Simulation summary

According to PBE, WLi (space group Pmma) has an E_form of 0.6 eV atom⁻¹.

According to PET-OMat-S+D3(BJ) (machine-learned potential), LuScB₂S₆ (space group R-3) (remark: without LO-TO splitting) has a highest phonon wavenumber at q = 0 (without LO–TO splitting) of 833 cm⁻¹.

According to PBEsol, ordered NiGe₀.₅Si₀.₅ (space group Pmc2₁) (biaxially strained by +3% in the (001) plane) has a DOS within ~0.2 eV of EF of 0.325 states/eV per atom.

At the PBEsol level, FeSi-type osmium monosilicide (biaxially strained by +2% in the (111) plane) shows an E_strain of 15.57 meV per atom and a mean in-plane stress σ∥ (positive = tensile) of 9.305 GPa.

At the r²SCAN level, BaNbO3 (space group Pm-3m) (on the lattice of EuNbO3) (remark: doubtful) shows a DOS within ~0.2 eV of EF of 0.228 states/eV per atom.

According to LAK, ordered Ba₀.₅Ca₀.₅TiO₃ (space group Fm-3m) (remark: doubtful: it includes the strain energy of another functional's geometry) has an E_form of -3.4 eV atom⁻¹.

According to SevenNet-0 (machine-learned potential), Pb2BiTaO6 (space group P4/mmm) (at 6 GPa) has a mean atomic volume of 15 Å³ per atom.

According to PBEsol, AlZrCN (space group P4/mmm) ((001) in-plane biaxial strain of +1.5%, no out-of-plane cell relaxation) has a mean distance to the closest neighbouring atom of 2.242 angstrom, a d_min(Al–first shell) of 2.242 angstrom and a longest center-to-vertex distance in the Al coordination polyhedron of 2.264 angstrom.

At the SevenNet-l3i5 (machine-learned potential) level, MnCoPd₃Cu₃ (space group Pmm2) shows a mean atomic volume of 14 Å³ per atom.

At the PET-MAD-S 1.6 (machine-learned potential) level, NbTi₂Si₂Ge (space group P2/m) shows a lowest zone-center optical phonon frequency (negative if imaginary) of 22.37 cm⁻¹.

According to PBE, ordered Zr₀.₅Ti₀.₅V₂Si₆ (space group P2) ([100], [010] shear strain component = +0.75%) has a DOS within ~0.4 eV of EF of 0.367 states/eV per atom.

According to PET-OMat-S (machine-learned potential), HfMoN₂ (space group P-6m2) has a lowest zone-center optical phonon frequency (negative if imaginary) of 122.9 cm⁻¹.